Simulation summary

hexagonal AuCN (space group P6mm) by optB88-vdW -> atomic volume 16.9 Å^3/atom
tetragonal titanium molybdenum niobium carbide Ti$_{2}$MoNbC$_{4}$ (space group P4mm) by PET-MAD-S 1.6 (machine-learned potential) -> formation energy -0.71 eV per atom
monoclinic barium aluminum telluride Ba$_{2}$AlTe$_{4}$ (space group P2$_{1}$/m) by PET-OMat-S (machine-learned potential) -> atomic volume 38.0 Å^3/atom
rhombohedral BaIrNiAg intermetallic (space group R3m) by HSE12+SOC -> atomic volume 22.5 Å^3/atom
CrCu2Pd (space group P4/mmm), on the lattice of CrPt2Pd by HSE12 -> average DOS within approximately ±0.2 eV of the Fermi level 0.253 states/eV per atom, spin polarization P close to the Fermi level 27.52 %, maximum atom-resolved spin moment 4.105 μB
rhombohedral HgZn$_{4}$STe$_{4}$ (space group R3m), under uniaxial strain of +1% in the [1$\bar{1}$00] direction by r2SCAN50+SOC -> calculated E$_{g}$^dir 2.679 eV, E$_{strained}$ − E$_{unstrained}$ 0.547 meV atom⁻¹, applied uniaxial stress (σ > 0 for tension) 0.636 GPa
tetragonal VRuAu$_{2}$ intermetallic (space group P4/mmm) by DFT (LDA) (remark: doubtful) -> magnetic moment 0.27 μB/atom
CaLaNi2Si4 (space group Amm2), at 6 GPa by hybrid DFT (HSE06) -> calculated band gap 0.00 eV